Calculated properties

GGA-PBE run on (221) AuCu3-type LaPb3 surface finished: work function φ = 3.47 eV
r²SCAN run on (001) Pd1 Pt2 Si1 surface [I4/mcm] finished: work function φ = 5.14 eV